At the DFT-r2SCAN level, Al₃Cu₂Fe in Cmmm, no. 65 shows a ρλ along the worst axis of 24.7 ×10⁻¹⁶ Ω m².
At the DFT-r2SCAN level, AuIrZr₂ in Amm2, no. 38 shows a modulus of rigidity (G) of 51.0 GPa, an elastic modulus of 139 GPa, a ν of 0.36, a density of 12.3 g cm⁻³, an inverse volume compressibility of 158 GPa and a universal anisotropy factor A_U of 2.5.
According to DFT-r2SCAN, I₆O₁₈Rb₂Zr in R3̄, no. 148 has a K/μ of 1.24, a longitudinal speed of sound of 3.37 km/s, a transverse elastic wave velocity v_t of 2.10 km/s, a Debye sound velocity v_D of 2.31 km/s, a Debye temperature of 269 K and a κ_min of 0.64 W/m·K.
According to DFT-r2SCAN, Sc6SbSe5 in C2/m has an average interband contribution to Im(ε) in the 800–2500 nm range of 11.
According to DFT-HSE06, orthorhombic BaH₄O₈P₂ has a theoretical E_g^dir of 7.57 eV and a theoretical band-gap energy (incl. SOC) of 7.57 eV.
At the r²SCAN+rVV10 level, LiAgPbCl6 in P-31c shows a formation enthalpy of -1.14 eV per atom.
At the DFT-r2SCAN level, AlCdF₆Na in Pnma, no. 62 shows a bulk modulus of 65 GPa.
At the r²SCAN+rVV10 shifted to the HSE06 gap level, CoK₆S₄ in P6₃mc, no. 186 shows a photon energy at which the direct absorption coefficient reaches 1 μm⁻¹ of 3.00 eV, a theoretical absorption edge offset above E_g of 0.09 eV, a photon energy at which the direct absorption coefficient reaches 10 μm⁻¹ of 3.33 eV, a coefficient of direct absorption for 589 nm light of 0.00 per μm and a theoretical maximum power conversion efficiency of a 0.5 μm thick solar cell from direct absorption of 4.6 %.
According to DFT-r2SCAN, P₂Ru₃Ti in Pmc2₁, no. 26 has a bulk modulus of 244 GPa.
According to r²SCAN+rVV10, Br₆CeSe₄ in P1̄, no. 2 has an energy offset between the first and second valence bands of 0.22 eV.
Experimentally, In2Se3 (phase not stated) has a smallest direct gap of 1.42 eV (direct) and a band gap of 1.36 eV. At the GW (G0W0@HSE06) level, In2Se3 in P-3m1 shows a theoretical E_g^dir of 1.60 eV, a QP renormalization factor Z_VBM of 0.77, a QP weight at the CBM of 0.80, a theoretical band-gap energy (incl. SOC) of 0.92 eV and a theoretical smallest same-k valence-to-conduction gap with SOC of 1.57 eV.
At the DFT-r2SCAN level, ScMg2Pd in F-43m shows an imaginary part of the interband dielectric function at 3 eV of 11 and an imaginary part of the interband dielectric function at 5 eV of 9.3.
At the DFT-r2SCAN level, AlMgS₄Ti in Imma, no. 74 shows a bulk modulus of 84 GPa.
According to DFT-r2SCAN, GaGePt in F4̄3m, no. 216 has an imaginary part of the interband dielectric function at 0.5 eV of 28, an imaginary part of the interband dielectric function at 0.75 eV of 19, an imaginary part of the interband dielectric function at 1 eV of 18, an imaginary part of the interband dielectric function at 1.25 eV of 18, an imaginary part of the interband dielectric function at 1.5 eV of 17 and an imaginary part of the interband dielectric function at 2 eV of 15.
According to r²SCAN+rVV10, Cl₆InKNa₂ in R3, no. 146 has a conduction-band effective mass parallel to the ab plane of 0.90 mₑ and an effective mass of electrons along the crystallographic c axis of 0.94 mₑ.
According to r²SCAN+rVV10, HoLi₂SmTe₄ in P2/m, no. 10 has an energy offset between the first and second valence bands of 0.01 eV.